Computed values

Ba<sub>4</sub>SrMgN<sub>2</sub>Bi<sub>2</sub> (space group #65) / DFT-PBEsol / bulk modulus: 44 GPa